Calculated properties

## cubic AsTe (Fm-3m)
r²SCAN+rVV10 results
electronic density of states at the Fermi level N(EF): 0.48 per eV per atom

## orthorhombic FeYGe3 (Cmcm)
DFT (r2SCAN) results
electronic density of states at the Fermi level N(EF): 0.30 per eV per atom

## TiIrZn (P-3m1)
DFT (r2SCAN) results
electronic density of states at the Fermi level N(EF): 0.23 per eV per atom

## NiPt6Au (P4/mmm)
DFT (r2SCAN) results
electronic density of states at the Fermi level N(EF): 0.94 per eV per atom